| Crystal | Symmetry | System | Theory | Remark | Result |
|---|---|---|---|---|---|
| Al2Co3Si | P4/mmm | - | HSE06 | - | density of states within about 0.4 eV of the Fermi level 0.249 states/eV per atom; spin polarisation near the Fermi level 13.27 %; largest spin moment on one atom 0.863 μB |
| Cr3Pd2 (110) | I4/mmm | film thickness 3.9 Å | HSE06 | doubtful: it includes the strain energy of another functional's geometry | surface energy 1.9 J/m² |
| BeZn2S3 | Imm2 | (010) surface, 16.5 Å film | HSE06 | - | electron affinity 2.7 eV |
| Pb4S2SeTe | Pmm2 | I substituting for Te, 1 in 4 | PBEsol | doubtful | substitution energy -0.4 eV |
| BaN3W | P1 | carbon at the nitrogen position (C_{N}) (site 6 of 6), C doping level: 16.7% | HISS | - | theoretical widest gap near the Fermi level 0.984 eV; theoretical gap between filled and empty levels 0.984 eV; net spin moment of the cell 1 μB; largest spin moment on one atom 0.143 μB |
| Mg2Zn8Se8TeS | C2 | - | r2SCAN | - | formation energy -0.9 eV per atom |
| Sc12TiAl3 | P4/mmm | - | r2SCAN | - | density of states within about 0.4 eV of the Fermi level 1.274 states/eV per atom |
| LiCrSe2 | - | (11-20) film, about 7 Å thick ({110} on the underlying cubic axes), with Cu for the outermost Li | r2SCAN | - | ionization potential 5.3 eV |
| Mg3CuZn2CdSi2 | Amm2 | - | rSCAN | - | density of states within about 0.4 eV of the Fermi level 0.296 states/eV per atom |
| B11 TiAg | P4/nmm | Bi substituting for Ti, 1 in 16 | LDA | - | density of states within about 0.4 eV of the Fermi level 0.659 states/eV per atom |
| AlB2-type zirconium diboride | P6/mmm | vanadium at the zirconium position, 1 in every 8 substituted | AM05 | doubtful: it includes the strain energy of another functional's geometry | substitution energy 1.7 eV |
| AlLa3S7V | P6_3 | neutral aluminum on the lanthanum site (Al_{La}), 24-atom supercell, referenced to the pure elements | MACE-MPA-0 (machine-learned potential) | not the ground state | formation energy 4.3 eV |